Computed values

- CaGa2 (P63/mmc): r²SCAN Ca-3d N(E<sub>F</sub>) per eV per Ca atom 0.11, Ga-4s N(E<sub>F</sub>) per eV per Ga atom 0.013, Ga-4p N(E<sub>F</sub>) per eV per Ga atom 0.059
- Ga<sub>2</sub>SiSr<sub>2</sub> (#12): r²SCAN Ga–Ga nearest-neighbor distance 2.42 Å, nearest-neighbour Ga–Si distance 2.47 Å, nearest-neighbour Sr–Ga distance 3.25 Å, nearest-neighbour Sr–Si distance 3.27 Å
- Ca<sub>4</sub>Ge<sub>4</sub>In (#15): r²SCAN electric field gradient (EFG) V<sub>zz</sub> at indium nuclei -6.32 ×10²¹ V/m², In quadrupolar asymmetry parameter η<sub>Q</sub> 0.69, In quadrupolar coupling magnitude 118 MHz, highest ν<sub>NQR</sub>(In) 18.9 MHz
- Au<sub>4</sub>GaLa<sub>2</sub>Si<sub>3</sub> (#115): r²SCAN R(450 nm) 51 %, R(550 nm) 50 %, R(633 nm) 49 %, R(650 nm) 49 %
- Y2In (P-62m): r²SCAN N(E<sub>F</sub>) 0.63 per eV per atom
- Sr2P7Br (P213): r²SCAN shifted to the HSE06 gap long-wavelength index of refraction 2.66, electronic part of the relative permittivity (ε<sub>el</sub>) 7.08, real part of the complex refractive index at 589 nm 2.91, Abbe no. 7.6, direct absorption edge (α = 1 μm⁻¹) 2.92 eV, theoretical absorption onset relative to the band gap 0.09 eV
- NaInThCl6 (P-31c, #163): HSE theoretical smallest direct gap 4.51 eV, theoretical band gap with SOC 4.27 eV, theoretical direct gap E<sub>g</sub>,dir with spin-orbit coupling included 4.47 eV
- infinite-layer NdNiO<sub>2</sub>: r²SCAN+U shear modulus of elasticity 83.0 GPa, elastic modulus 213 GPa, ν 0.28, density ρ 7.70 g/cc, incompressibility K 161 GPa, universal anisotropy index A^U 0.72
- Ca3MgCu3 (Cmcm): r²SCAN (remark: metallic, and in good metals electrons carry most of the heat) B/G 2.43, longitudinal speed of sound 4.33 km s⁻¹, v<sub>t</sub> 2.24 km s⁻¹, mean acoustic wave velocity 2.50 km s⁻¹, Debye temperature θ<sub>D</sub> 261 K, minimum lattice thermal conductivity κ<sub>min</sub> 0.60 W m-1 K-1
- Ca<sub>4</sub>FeGa<sub>3</sub>O<sub>10</sub> (#14): r²SCAN+U V/N 12.2 Å³/atom
- Cs<sub>3</sub>H<sub>6</sub>Mn (#225): HSE theoretical VBM–CBM gap 0.00 eV
- Br<sub>3</sub>Cl<sub>2</sub>Cs<sub>3</sub>Li<sub>2</sub> (#139): HSE theoretical VBM–CBM gap 5.75 eV
- As<sub>2</sub>PSn<sub>2</sub>Sr<sub>2</sub> (#12): r²SCAN+rVV10 shear modulus of elasticity 20.8 GPa, elastic modulus 54.2 GPa, ν 0.30, density ρ 4.87 g/cc, incompressibility K 45.6 GPa, universal anisotropy index A^U 1.1
- Tl4TeIF (P21/m): r²SCAN+rVV10 mean atoms-in-molecules (AIM) charge on Tl 0.55 e, mean atoms-in-molecules (AIM) charge on Te -0.79 e, mean atoms-in-molecules (AIM) charge on I -0.61 e, mean atoms-in-molecules (AIM) charge on F -0.79 e
- DyK<sub>3</sub>Pm<sub>2</sub>Se<sub>6</sub> (#12): r²SCAN+rVV10 m<sub>e</sub>*[100] 0.46 m0, electron effective mass along [010] 0.46 m0, effective mass of electrons along the ab-plane normal 0.72 m0
- Co<sub>2</sub>SbY<sub>5</sub> (#69): r²SCAN magnetic moment 0.00 Bohr magnetons per atom
- C<sub>8</sub>H<sub>12</sub>FN<sub>7</sub>O<sub>3</sub> (#2): r²SCAN+rVV10 mean atoms-in-molecules (AIM) charge on C 1.05 e, mean atoms-in-molecules (AIM) charge on H 0.46 e, mean atoms-in-molecules (AIM) charge on O -1.28 e, mean atoms-in-molecules (AIM) charge on N -1.33 e, mean atoms-in-molecules (AIM) charge on F -0.68 e
- Ba<sub>2</sub>FeInO<sub>6</sub> (#225): r²SCAN+U Ba-5d N(E<sub>F</sub>) per eV per Ba atom 0.017, Fe-3d N(E<sub>F</sub>) per eV per Fe atom 0.069, In-5s N(E<sub>F</sub>) per eV per In atom 0.016, In-5p N(E<sub>F</sub>) per eV per In atom 0.008, O-2p N(E<sub>F</sub>) per eV per O atom 0.36
- AsC<sub>2</sub>Se<sub>3</sub>Y<sub>6</sub> (#12): r²SCAN arsenic 4p band centre (filled states only, Fermi level at zero) -3.01 eV, number of electrons in occupied 4p states per Se atom 4.7, selenium 4p band centre (filled states only, Fermi level at zero) -4.24 eV
- C<sub>16</sub>H<sub>17</sub>NO<sub>3</sub>S<sub>2</sub> (#2): r²SCAN+rVV10 electron effective mass m<sub>n</sub>* (density of states) 3.4 m0, N<sub>c</sub> at 300 K 1.6e+20 per cm³, CB1–CB2 separation 0.02 eV, density of states effective mass of holes 21 m0, effective density of states in the valence band at 300 K 2.4e+21 per cm³, energy separation between the two highest valence bands 0.01 eV
- Br<sub>6</sub>MnNiRb<sub>2</sub> (#225): r²SCAN+U+rVV10 electron effective mass m<sub>n</sub>* (density of states) 1.2 m0, N<sub>c</sub> at 300 K 3.1e+19 per cm³, spacing of the two lowest conduction bands in the spin channel of the CBM 0.83 eV, separation between the spin-up and spin-down conduction band minima 1.65 eV, hole effective mass m<sub>h</sub>* 1.3 m0, density of states effective mass of holes 5.5 m0
- AgAu<sub>2</sub>SrZn (#119): r²SCAN number of electrons in occupied 4d states per Ag atom 9.9, silver 4d band centre (filled states only, Fermi level at zero) -4.72 eV, number of electrons in occupied 5d states per Au atom 9.8, gold 5d band centre (filled states only, Fermi level at zero) -4.65 eV, number of electrons in occupied 3d states per Zn atom 10, zinc 3d band centre (filled states only, Fermi level at zero) -7.44 eV
- rutile NiF2 (P42/mnm): r²SCAN+U bulk elastic modulus 124 GPa [experiment: bulk modulus = 119 GPa]
- C<sub>18</sub>H<sub>18</sub>SiSn (#2): r²SCAN+rVV10 shifted to the HSE06 gap long-wavelength index of refraction 1.81, electronic part of the relative permittivity (ε<sub>el</sub>) 3.27, real part of the complex refractive index at 589 nm 1.86, double refraction at long wavelengths 0.134, optical anisotropy Δn (589 nm) 0.148, Abbe no. 23